Relaxed structures from a DFT study of Na on Cd's site at the Te core of the Frank partial of interstitial type in CdTe (F-43m)

They can include metastable forms and reference structures, such as a clean host or a free molecule. Learned potentials proposed many of the starting structures, and made any amorphous part.

The defect in the dipole's cell (Cd311NaTe312, charge +1), relaxed in r2SCAN:
624
Lattice="24.1519 -24.6526 0.0031 23.9229 24.6526 -0.1369 0 0 18.5481" pbc="T T T"
Cd 33.562 0.387 -0.055
Cd 41.637 2.272 -0.089
Te 33.525 3.33 -0.071
Cd 28.006 4.224 -0.053
Cd 35.827 5.054 -0.055
Te 19.849 7.124 -0.058
Te 28.034 7.08 -0.081
Cd 22.571 7.989 -0.075
Cd 30.7 8.102 -0.109
Te 22.666 10.846 -0.089
Cd 25.357 11.771 -0.105
Cd 17.403 12.182 -0.064
Te 17.382 15.017 -0.093
Te 27.922 -15.627 -0.03
Cd 30.613 -14.77 -0.026
Te 14.685 -12.554 0.008
Te 30.622 -11.95 -0.027
Te 22.634 -11.85 -0.03
Cd 17.257 -11.289 -0.01
Cd 33.388 -11.342 -0.024
Cd 25.3 -10.86 -0.032
Te 17.368 -8.452 -0.002
Te 33.349 -8.483 -0.028
Cd 12.053 -8.185 0.009
Te 25.339 -8.022 -0.033
Cd 36.122 -7.951 -0.018
Cd 19.945 -7.197 -0.016
Cd 28.036 -7.113 -0.031
Te 12.224 -5.36 0.042
Cd 6.759 -5.122 0.012
Te 36.077 -5.057 0.016
Te 19.973 -4.35 -0.007
Te 28.103 -4.262 -0.029
Cd 30.834 -3.428 -0.023
Cd 22.633 -3.32 -0.022
Te 6.696 -2.304 0.006
Cd 4.044 -1.402 -0.009
Te 22.638 -0.467 -0.014
Te 30.863 -0.54 0.002
Cd 25.342 0.449 -0.017
Te 16.994 3.315 0.004
Te 25.296 3.302 -0.047
Cd 19.717 4.228 -0.048
Te 11.838 8.564 0.033
Cd 14.674 8.816 0.008
Te 14.615 11.682 -0.027
Cd 11.821 5.8 0.285
Cd 37.739 1.963 1.075
Cd 40.549 -1.413 2.011
Te 8.08 1.539 1.997
Te 43.151 -2.377 2.12
Cd 13.688 -1.06 2.092
Cd 45.49 2.379 2.133
Te 40.24 -5.82 2.197
Cd 42.997 -5.19 2.175
Te 16.006 -4.705 2.228
Cd 8.08 -1.26 2.216
Te 40.332 1.368 2.22
Cd 5.379 2.379 2.173
Te 12.851 4.119 2.237
Cd 32.102 4.289 2.244
Te 37.371 4.477 2.239
Cd 15.649 4.571 2.242
Cd 39.933 5.741 2.154
Te 23.944 7.061 2.249
Te 32.091 7.183 2.21
Cd 26.642 8 2.234
Cd 34.545 8.675 2.156
Te 26.719 10.851 2.214
Te 34.684 11.516 2.18
Cd 21.361 11.838 2.23
Cd 29.381 11.878 2.198
Te 21.406 14.679 2.207
Te 29.454 14.731 2.185
Cd 24.097 15.576 2.196
Cd 32.04 15.942 2.18
Cd 16.076 16.008 2.226
Te 24.106 18.413 2.173
Cd 26.759 19.393 2.177
Cd 24.13 23.212 2.151
Te 24.196 -23.273 2.271
Te 21.382 -19.466 2.293
Cd 24.012 -18.438 2.287
Te 16.001 -16.099 2.31
Te 31.91 -15.757 2.286
Te 23.959 -15.617 2.287
Cd 18.604 -14.933 2.298
Cd 26.616 -14.642 2.283
Te 34.669 -12.344 2.321
Te 18.658 -12.105 2.303
Cd 13.285 -11.768 2.325
Te 26.632 -11.814 2.287
Cd 21.271 -10.955 2.293
Cd 29.33 -10.931 2.288
Te 37.414 -9.033 2.298
Te 21.321 -8.114 2.298
Te 29.366 -8.094 2.288
Cd 15.951 -7.556 2.274
Cd 32.112 -7.348 2.286
Cd 23.983 -7.095 2.292
Te 8.227 -5.881 2.3
Te 32.155 -4.472 2.295
Te 24.034 -4.249 2.29
Cd 34.931 -3.801 2.346
Cd 18.568 -3.416 2.297
Cd 26.732 -3.325 2.294
Te 2.836 -2.421 2.319
Te 34.938 -0.831 2.323
Te 18.501 -0.533 2.321
Te 26.759 -0.471 2.299
Cd 29.471 0.436 2.322
Cd 21.201 0.452 2.283
Te 21.144 3.317 2.281
Te 29.421 3.297 2.268
Cd 23.876 4.205 2.273
Te 5.047 5.191 2.267
Cd 7.696 6.086 2.277
Te 15.82 7.507 2.284
Cd 18.576 8.198 2.261
Te 18.629 11.064 2.251
Cd 13.321 12.748 2.294
Te 13.428 -8.932 2.351
Cd 10.807 -4.621 2.358
Cd 10.523 9.479 2.379
Te 10.88 -1.787 2.481
Cd 37.116 -0.065 4.036
Te 39.101 -2.083 4.341
Cd 44.409 -1.437 4.449
Cd 11.78 5.476 4.45
Cd 25.506 -22.254 4.545
Cd 38.9 -4.881 4.515
Te 4.001 1.426 4.476
Te 44.265 1.369 4.458
Cd 8.979 2.348 4.528
Te 41.37 5.056 4.48
Te 35.958 7.903 4.472
Cd 30.696 8.103 4.526
Cd 38.488 9.265 4.49
Te 22.67 10.843 4.548
Te 30.754 10.973 4.516
Cd 25.361 11.776 4.532
Cd 33.286 12.31 4.501
Te 25.425 14.623 4.511
Te 17.361 14.982 4.543
Cd 28.087 15.622 4.503
Cd 20.111 15.668 4.523
Te 20.13 18.493 4.493
Te 28.111 18.464 4.483
Cd 22.813 19.384 4.491
Te 22.872 22.218 4.464
Te 25.297 -19.432 4.597
Cd 20.072 -18.547 4.618
Cd 27.938 -18.453 4.589
Te 20.003 -15.741 4.616
Te 27.914 -15.634 4.596
Cd 30.598 -14.767 4.584
Cd 22.636 -14.679 4.61
Te 14.696 -12.553 4.631
Te 22.638 -11.852 4.613
Te 30.616 -11.946 4.606
Cd 17.255 -11.255 4.606
Cd 33.373 -11.305 4.633
Cd 25.304 -10.863 4.61
Te 9.502 -9.504 4.642
Te 33.345 -8.457 4.614
Te 17.345 -8.414 4.592
Te 25.346 -8.025 4.611
Cd 36.123 -7.941 4.616
Cd 19.938 -7.199 4.609
Cd 28.044 -7.115 4.612
Cd 6.803 -5.092 4.597
Te 19.978 -4.344 4.597
Te 28.109 -4.264 4.614
Cd 14.7 -3.967 4.627
Cd 30.839 -3.431 4.615
Cd 22.645 -3.321 4.602
Te 6.835 -2.261 4.557
Cd 4.157 -1.392 4.601
Te 22.624 -0.467 4.599
Te 30.87 -0.542 4.643
Cd 17.104 0.413 4.63
Cd 25.335 0.447 4.608
Cd 33.566 0.39 4.585
Cd 41.62 2.27 4.57
Te 25.295 3.3 4.594
Te 33.527 3.332 4.565
Te 16.953 3.362 4.588
Cd 19.714 4.229 4.599
Cd 28.006 4.224 4.585
Cd 35.826 5.064 4.58
Te 8.97 5.154 4.601
Te 19.846 7.12 4.585
Te 28.029 7.079 4.552
Cd 22.57 7.986 4.57
Te 11.824 8.323 4.63
Cd 14.636 8.73 4.588
Te 14.581 11.606 4.601
Cd 17.365 12.141 4.565
Cd 12.03 -8.143 4.672
Te 12.138 -5.31 4.75
Te 36.079 -5.048 4.653
Te 14.585 -1.11 4.687
Te 11.719 1.749 4.946
Cd 11.587 -1.112 5.105
Cd 37.72 1.975 5.68
Cd 40.539 -1.412 6.658
Te 40.234 -5.821 6.831
Cd 42.99 -5.19 6.812
Te 43.141 -2.378 6.766
Te 7.676 1.382 6.794
Cd 45.549 2.368 6.758
Cd 39.928 5.749 6.791
Te 32.089 7.18 6.844
Cd 34.545 8.666 6.794
Te 34.684 11.506 6.816
Cd 29.38 11.875 6.834
Te 21.407 14.675 6.838
Te 29.446 14.728 6.824
Cd 24.099 15.575 6.826
Cd 32.025 15.951 6.819
Te 24.122 18.412 6.802
Cd 26.778 19.397 6.795
Cd 24.159 23.227 6.759
Te 24.267 -23.255 6.885
Te 21.39 -19.476 6.929
Te 29.2 -19.413 6.92
Cd 24.015 -18.443 6.914
Te 15.996 -16.092 6.947
Te 31.893 -15.715 6.914
Te 23.966 -15.621 6.926
Cd 18.597 -14.919 6.926
Cd 26.628 -14.652 6.923
Te 34.674 -12.386 6.926
Te 18.647 -12.091 6.924
Cd 13.29 -11.791 6.949
Te 26.634 -11.822 6.928
Cd 21.264 -10.951 6.928
Cd 29.331 -10.94 6.929
Te 37.41 -9.037 6.926
Te 21.314 -8.11 6.924
Te 29.369 -8.1 6.931
Cd 15.981 -7.627 6.942
Cd 32.112 -7.34 6.937
Cd 23.978 -7.091 6.925
Te 8.166 -5.872 6.948
Te 16.097 -4.783 6.928
Te 32.158 -4.466 6.938
Te 24.024 -4.245 6.925
Cd 18.616 -3.404 6.918
Cd 26.724 -3.323 6.93
Te 2.868 -2.413 6.896
Cd 8.07 -1.432 6.947
Te 18.541 -0.53 6.907
Te 26.749 -0.47 6.93
Cd 21.227 0.459 6.922
Te 40.3 1.367 6.867
Cd 5.073 2.431 6.874
Te 21.135 3.323 6.927
Te 29.421 3.295 6.905
Cd 23.867 4.206 6.911
Cd 32.102 4.287 6.88
Te 37.368 4.479 6.872
Cd 7.712 6.144 6.906
Te 23.947 7.061 6.888
Te 15.793 7.491 6.92
Cd 26.646 8 6.871
Cd 18.57 8.192 6.907
Cd 10.525 9.418 6.916
Te 26.718 10.851 6.85
Te 18.621 11.057 6.884
Cd 21.356 11.832 6.864
Cd 13.317 12.747 6.911
Cd 16.072 16.006 6.857
Te 13.44 -8.96 6.969
Cd 34.935 -3.796 6.987
Te 34.948 -0.825 6.962
Cd 29.463 0.434 6.955
Cd 15.916 4.519 7.003
Cd 10.699 -4.543 7.082
Te 12.978 4.727 7.104
Te 10.739 -1.778 7.608
Te 12.014 2.145 7.653
Cd 37.114 -0.057 8.691
Te 14.536 -0.959 8.842
Cd 9.211 2.518 8.806
Te 39.092 -2.089 8.985
Cd 44.434 -1.438 9.078
Te 44.283 1.369 9.074
Te 41.374 5.058 9.112
Te 35.958 7.894 9.11
Cd 38.484 9.264 9.132
Cd 33.288 12.309 9.134
Te 25.411 14.615 9.148
Cd 28.07 15.607 9.14
Te 28.068 18.446 9.127
Te 20.146 18.511 9.124
Cd 22.83 19.398 9.116
Te 22.903 22.231 9.08
Cd 25.445 -22.239 9.245
Te 25.284 -19.419 9.241
Cd 20.074 -18.54 9.246
Cd 27.926 -18.443 9.241
Te 19.998 -15.734 9.244
Te 27.921 -15.626 9.247
Cd 22.633 -14.678 9.242
Te 30.622 -11.949 9.25
Te 22.634 -11.85 9.246
Cd 33.388 -11.342 9.248
Cd 25.3 -10.86 9.244
Te 33.349 -8.483 9.247
Te 25.339 -8.022 9.246
Cd 19.945 -7.195 9.244
Cd 28.036 -7.113 9.246
Cd 38.899 -4.888 9.155
Te 19.974 -4.347 9.241
Te 28.103 -4.263 9.249
Cd 14.687 -3.797 9.175
Cd 22.634 -3.319 9.245
Cd 4.041 -1.402 9.25
Te 22.628 -0.465 9.239
Cd 25.334 0.448 9.248
Cd 33.562 0.387 9.22
Te 3.923 1.416 9.225
Cd 41.639 2.273 9.184
Te 25.294 3.301 9.229
Te 33.525 3.329 9.202
Cd 28.004 4.224 9.221
Cd 35.828 5.053 9.218
Te 9.052 5.258 9.215
Te 19.848 7.12 9.223
Te 28.032 7.079 9.188
Cd 22.569 7.987 9.208
Cd 30.699 8.101 9.163
Cd 14.676 8.817 9.223
Te 22.665 10.844 9.184
Te 30.756 10.971 9.151
Te 14.616 11.683 9.225
Cd 25.356 11.77 9.169
Cd 17.404 12.182 9.202
Te 17.382 15.018 9.176
Cd 20.134 15.689 9.155
Cd 30.613 -14.769 9.254
Te 14.686 -12.556 9.273
Cd 17.258 -11.293 9.255
Te 9.505 -9.507 9.268
Te 17.37 -8.456 9.253
Cd 12.051 -8.183 9.295
Cd 36.122 -7.951 9.253
Te 12.218 -5.36 9.329
Cd 6.757 -5.129 9.275
Te 36.077 -5.057 9.29
Cd 30.834 -3.428 9.253
Te 6.691 -2.309 9.252
Te 30.863 -0.54 9.279
Cd 17.095 0.215 9.284
Te 16.988 3.309 9.326
Cd 19.708 4.223 9.269
Te 11.839 8.57 9.294
Cd 11.824 5.81 9.575
Cd 37.742 1.962 10.356
Cd 40.551 -1.413 11.287
Te 8.062 1.535 11.275
Cd 43.001 -5.188 11.447
Te 43.155 -2.375 11.394
Cd 13.642 -1.164 11.379
Cd 45.488 2.381 11.408
Cd 39.933 5.742 11.427
Cd 34.544 8.669 11.428
Cd 32.03 15.934 11.449
Te 24.106 18.42 11.444
Cd 26.759 19.397 11.446
Cd 24.129 23.213 11.42
Te 24.194 -23.271 11.545
Cd 15.961 -7.584 11.543
Te 40.243 -5.817 11.469
Te 16.037 -4.745 11.507
Cd 8.035 -1.269 11.479
Cd 21.151 0.42 11.539
Te 40.337 1.369 11.494
Cd 5.368 2.385 11.451
Te 29.419 3.296 11.541
Te 12.88 4.142 11.511
Cd 32.101 4.286 11.517
Te 37.371 4.478 11.512
Cd 15.663 4.708 11.549
Te 5.047 5.197 11.542
Te 23.952 7.061 11.523
Te 32.089 7.179 11.481
Te 15.825 7.612 11.534
Cd 26.648 7.999 11.506
Cd 18.597 8.232 11.539
Te 26.721 10.851 11.485
Te 18.641 11.096 11.522
Te 34.683 11.508 11.453
Cd 21.374 11.856 11.503
Cd 29.382 11.874 11.468
Te 21.412 14.695 11.478
Te 29.445 14.727 11.457
Cd 24.104 15.585 11.467
Cd 16.08 16.011 11.496
Te 21.38 -19.464 11.568
Cd 24.01 -18.436 11.562
Te 16 -16.099 11.582
Te 31.917 -15.758 11.56
Te 23.958 -15.615 11.564
Cd 18.603 -14.932 11.57
Cd 26.616 -14.641 11.559
Te 34.673 -12.342 11.591
Te 18.656 -12.104 11.573
Cd 13.287 -11.783 11.595
Te 26.631 -11.813 11.565
Cd 21.267 -10.947 11.565
Cd 29.33 -10.931 11.565
Te 13.431 -8.951 11.625
Te 37.418 -9.031 11.566
Te 21.313 -8.107 11.566
Te 29.365 -8.094 11.566
Cd 32.112 -7.35 11.562
Cd 23.975 -7.087 11.565
Te 8.202 -5.892 11.572
Cd 10.774 -4.62 11.633
Te 32.153 -4.473 11.571
Te 24.023 -4.242 11.564
Cd 34.93 -3.804 11.622
Cd 18.583 -3.381 11.554
Cd 26.721 -3.322 11.567
Te 2.836 -2.418 11.582
Te 34.936 -0.834 11.598
Te 18.502 -0.556 11.587
Te 26.748 -0.469 11.569
Cd 29.461 0.435 11.594
Te 21.148 3.307 11.572
Cd 23.866 4.201 11.55
Cd 7.701 6.083 11.554
Cd 10.531 9.482 11.65
Cd 13.325 12.75 11.553
Te 10.803 -1.801 11.769
Cd 37.112 -0.065 13.311
Te 39.1 -2.082 13.615
Cd 44.413 -1.437 13.723
Te 44.266 1.37 13.733
Cd 11.784 5.477 13.716
Te 35.956 7.899 13.746
Te 22.878 22.223 13.739
Cd 25.499 -22.25 13.821
Cd 38.903 -4.88 13.789
Te 6.801 -2.266 13.828
Te 3.993 1.429 13.753
Cd 8.996 2.332 13.798
Cd 41.621 2.272 13.846
Te 33.525 3.33 13.839
Te 41.369 5.058 13.755
Te 28.03 7.077 13.826
Cd 22.612 8.03 13.845
Cd 30.696 8.096 13.8
Cd 38.487 9.257 13.765
Te 22.691 10.88 13.822
Te 30.747 10.964 13.79
Cd 25.382 11.794 13.806
Cd 17.371 12.159 13.839
Cd 33.28 12.289 13.774
Te 25.429 14.637 13.785
Te 17.367 14.998 13.817
Cd 28.09 15.626 13.777
Cd 20.117 15.678 13.797
Te 20.134 18.502 13.767
Te 28.099 18.465 13.757
Cd 22.817 19.39 13.766
Te 25.296 -19.429 13.871
Cd 20.07 -18.543 13.892
Cd 27.937 -18.451 13.864
Te 20 -15.737 13.891
Te 27.918 -15.631 13.871
Cd 30.604 -14.768 13.859
Cd 22.632 -14.672 13.884
Te 14.696 -12.562 13.905
Te 30.621 -11.947 13.881
Te 22.632 -11.845 13.887
Cd 17.255 -11.264 13.882
Cd 33.379 -11.307 13.907
Cd 25.299 -10.858 13.884
Te 9.475 -9.529 13.916
Te 33.349 -8.459 13.889
Te 17.349 -8.428 13.87
Cd 12.006 -8.202 13.943
Te 25.339 -8.02 13.885
Cd 36.127 -7.945 13.89
Cd 19.933 -7.188 13.883
Cd 28.037 -7.112 13.886
Cd 6.789 -5.094 13.872
Te 36.081 -5.051 13.927
Te 19.967 -4.344 13.872
Te 28.1 -4.261 13.888
Cd 14.641 -4.107 13.889
Cd 30.832 -3.432 13.889
Cd 22.622 -3.307 13.877
Cd 4.13 -1.389 13.877
Te 22.611 -0.458 13.869
Te 30.862 -0.543 13.916
Cd 25.315 0.444 13.88
Cd 33.561 0.387 13.859
Na 16.872 0.595 13.927
Te 25.295 3.299 13.868
Te 16.972 3.664 13.86
Cd 28.003 4.221 13.859
Cd 19.732 4.318 13.871
Te 8.976 5.142 13.873
Cd 35.825 5.06 13.854
Te 19.892 7.201 13.86
Te 11.826 8.328 13.903
Cd 14.631 8.774 13.859
Te 14.583 11.642 13.876
Te 12.075 -5.384 14.02
Te 14.449 -1.31 13.984
Te 11.724 1.7 14.212
Cd 11.613 -1.195 14.406
Cd 37.72 1.975 14.953
Cd 40.54 -1.411 15.931
Te 43.142 -2.376 16.04
Cd 45.547 2.37 16.034
Cd 24.158 23.228 16.04
Te 40.236 -5.819 16.107
Cd 42.992 -5.188 16.088
Te 7.676 1.382 16.064
Te 40.299 1.368 16.141
Cd 5.076 2.434 16.148
Te 37.368 4.479 16.147
Cd 39.927 5.75 16.067
Te 32.088 7.178 16.12
Cd 26.653 8 16.147
Cd 34.545 8.661 16.07
Te 26.721 10.851 16.127
Te 34.683 11.5 16.091
Cd 21.368 11.85 16.139
Cd 29.382 11.874 16.111
Te 21.413 14.691 16.115
Te 29.439 14.726 16.101
Cd 24.105 15.583 16.103
Cd 32.016 15.948 16.097
Cd 16.074 16.009 16.135
Te 24.122 18.419 16.08
Cd 26.779 19.4 16.076
Te 24.265 -23.254 16.163
Te 21.389 -19.474 16.203
Te 29.203 -19.411 16.193
Cd 24.014 -18.44 16.189
Te 15.994 -16.091 16.225
Te 31.902 -15.718 16.188
Te 23.966 -15.619 16.198
Cd 18.595 -14.917 16.204
Cd 26.627 -14.651 16.195
Te 34.677 -12.386 16.204
Te 18.644 -12.089 16.206
Cd 13.292 -11.804 16.225
Te 26.633 -11.821 16.2
Cd 21.26 -10.944 16.205
Cd 29.331 -10.94 16.201
Te 13.444 -8.975 16.241
Te 37.412 -9.035 16.205
Te 21.306 -8.104 16.203
Te 29.368 -8.099 16.202
Cd 15.987 -7.64 16.223
Cd 32.111 -7.342 16.21
Cd 23.969 -7.084 16.2
Te 8.145 -5.879 16.225
Te 16.115 -4.808 16.195
Te 32.156 -4.467 16.209
Te 24.013 -4.238 16.199
Cd 18.628 -3.376 16.21
Cd 26.714 -3.32 16.205
Te 2.866 -2.411 16.184
Cd 8.028 -1.437 16.214
Te 34.945 -0.828 16.235
Te 18.569 -0.556 16.194
Te 26.741 -0.467 16.204
Cd 21.2 0.428 16.216
Cd 29.455 0.433 16.229
Te 21.142 3.315 16.182
Te 29.42 3.294 16.179
Cd 23.861 4.205 16.182
Cd 32.101 4.284 16.155
Cd 7.718 6.14 16.174
Te 23.958 7.063 16.163
Te 15.792 7.594 16.219
Cd 18.584 8.227 16.176
Cd 10.535 9.418 16.195
Te 18.631 11.089 16.161
Cd 13.32 12.749 16.2
Cd 34.934 -3.799 16.259
Cd 15.936 4.666 16.267
Cd 10.678 -4.55 16.356
Te 12.976 4.743 16.367
Te 10.681 -1.796 16.902
Te 12.032 2.154 16.904
Cd 37.113 -0.057 17.959
Te 14.547 -0.947 18.094
Cd 9.229 2.515 18.064
Te 39.091 -2.088 18.257
Te 44.282 1.369 18.349
Cd 38.898 -4.887 18.43
Cd 14.683 -3.786 18.4
Cd 44.433 -1.438 18.355
Te 41.374 5.057 18.387
Te 35.957 7.896 18.388
Cd 38.483 9.265 18.41
Te 30.757 10.972 18.429
Cd 33.288 12.31 18.408
Te 25.412 14.617 18.425
Cd 28.071 15.609 18.419
Cd 20.133 15.688 18.434
Te 28.071 18.447 18.407
Te 20.145 18.511 18.401
Cd 22.829 19.397 18.395
Te 22.902 22.23 18.36
Cd 25.448 -22.238 18.52
Te 25.286 -19.419 18.513
Cd 20.074 -18.54 18.521
Cd 27.928 -18.444 18.515
Te 19.998 -15.735 18.52
Cd 22.633 -14.678 18.515
Te 9.505 -9.506 18.542
Cd 17.119 0.223 18.484
Te 3.927 1.416 18.498
Te 9.048 5.253 18.489
